{"formula": "Ba4SbTe2Cl", "sg": "I4/mmm, #139", "xc": "DFT-PBEsol", "hole mass (harmonic mean over directions) [m_e]": 0.292, "shear modulus (Hill average) [GPa]": 16.69, "Young's modulus (Hill average) [GPa]": 41.95, "elastic constant C11 [GPa]": 75.97, "elastic constant C12 [GPa]": 7.77}
{"formula": "LuPo", "sg": "R-3m, #166", "xc": "TM", "formation energy [eV per atom]": -0.72}
{"formula": "Li4UO5", "sg": "I4/m, #87", "case": "+1.5% equibiaxial strain in (001)", "xc": "rev-vdW-DF2", "energy relative to the unstrained cell [meV/atom]": 1.721, "mean in-plane stress, positive in tension [GPa]": 2.143}
{"formula": "MnAl2", "sg": "P4/mmm, #123", "xc": "DFT-r2SCAN", "volume [Å³ per atom]": 16.3}
{"formula": "C4H12Cl2CoN20", "sg": "P4nc", "xc": "DFT-PBEsol", "remark": "doubtful", "hole mass (harmonic mean over directions) [m_e]": 1.423}
{"formula": "NbSe2Cl2", "case": "sheet, uniaxial strain of -1% in the sheet plane, transverse to the shortest primitive vector", "xc": "DFT-PBEsol", "ionization potential [eV]": 5.23}
{"formula": "TiPtO4", "sg": "Cmmm, #65", "xc": "rev-vdW-DF2", "density of states within about 0.2 eV of the Fermi level [states/eV per atom]": 0.098, "energy relative to the Imm2 structure [meV/atom]": -8.72}
{"formula": "orthorhombic FeB4", "case": "uniaxial [010] strain of +2%", "xc": "MS2", "density of states within about 0.2 eV of the Fermi level [states/eV per atom]": 0.287}